Computed values

At the r²SCAN level, a (101̄0)-oriented Zn₂SrBaO₂Se₂ surface (P3m1, No. 156) (a half-occupied layer of Zn₂O₂ termination above SrSe, from the bulk band edges) shows an electron affinity (EA) of 2.38 eV.

According to HSE, a (0 0 1)-oriented Ga₇InN₈ surface (Cm, No. 8) (Ga₂N termination above N, from the bulk band edges) has an electron affinity (EA) of 3.76 eV.